Computed values

Calculations on Bi substituting for S (site 1 of 2) in Hg2SSe [P3m1] (1 in 8) with GGA-PBEsol yield a substitution energy of 1.6 eV.
With DFT-LDA, we obtain for Ga substituting for Sn in SnPb2Se2Te [C2/m] (1 in 5) (remark: doubtful) a substitution energy of 0.1 eV.
Calculations on Sn substituting for Mo in MoC [P63/mmc] (1 in 18) with PET-OMAD-S (machine-learned potential) yield a substitution energy of 4.3 eV.
Calculations on Zn-site In in ordered Mg0.5Zn0.5Se [P3m1] (1 in every 9 substituted) with GGA-PBE (remark: doubtful) yield a substitution energy of 1.0 eV.